Calculated properties

DFT-PBEsol predicts that PbSnSeTe (P4/mmm) (+3% uniaxial strain along [001], other dimensions held) has a mean distance to the nearest neighbour of 3.100 Å, a shortest distance from Pb to its first shell of neighbours of 3.100 Å and a longest distance from Pb to its first shell of neighbours of 3.209 Å.